First-principles data

Calculations on a neutral missing Ta atom (6-fold site) in Ta₆CoC₃S₆ [No. 12] (32 atoms/cell) with r2SCAN yield a mean outward shift of the defect site's first shell of neighbours of -0.001 Å and a largest shift of a host atom of 0.150 Å.
Calculations on the (110) surface of VRu2Zn [Fm-3m] (6.3 Å film) with PBEsol yield a surface energy of 2.47 J/m².